## monoclinic HfO2(010) between Mo(110) electrodes with 5.6 more O per nm², Mo atom (bonded to 2 O at 2.16 to 2.47 Å and 9 Mo at 2.60 to 3.17 Å; in the electrode's outer plane) in a stack
r2SCAN ΔSCF results
remark: atoms' shifts narrowly missed their lab check; one small model of the interface
binding energy of the molybdenum 3d5/2 core level from the Fermi energy, calibrated using one experimental line: 228.08 eV
Mo 3d core-level shift relative to the mean binding energy inside the electrode: -0.05 eV

## amorphous mixed oxide of indium, gallium and zinc in the atomic proportions 2:1:2, In atom (bonded to 6 O; 3.84 Å from the defect) at an O vacancy (charge 0; the missing O was bonded to 3 In and 1 Ga; nearest metals Ga at 1.8 Å, In at 2.0 Å, In at 2.4 Å, In at 2.5 Å and Ga at 3.5 Å)
LAK on r2SCAN geometries results
remark: such values missed their lab check, which had only other elements; a learned potential made the glass
¹¹⁵In C_Q: -206 MHz

## gaseous FeF(CO)3⁺, cation of: tricarbonylfluoroiron
ωB97M-V//ωB97X-D3(BJ) results
spin degeneracy of the electronic ground state: 5

## D019 Al3Y(0001) with 16.0 O atoms per nm², deposited at random and annealed, averaged over 2 independent structures, in-plane cell area 137 Å²
r2SCAN + Boltzmann transport results
remark: this method missed its lab check on pure metals
drift-momentum loss fraction 1 − p on electron scattering (specular = 0): 0.654
surface-scattering contribution to the resistivity–thickness product per surface, thick-film limit: 39.25 μΩ cm nm